First-principles data

We ran LAK on r2SCAN geometries on an O atom (bonded to 2 Ga and 1 Zn; 2.27 Å from the defect) at an O vacancy holding one H (charge +1; as H on metal; the missing O was bonded to 3 Ga; nearest metals Ga at 1.8 Å, Ga at 1.8 Å, Ga at 2.0 Å, Zn at 2.9 Å and Ga at 3.0 Å) in Ga-Zn-O in the amorphous phase (Ga:Zn at. ratio 5:1) (remark: such values missed their lab check; a learned potential made the glass) and found that its C_Q(¹⁷O) is 4.57 MHz.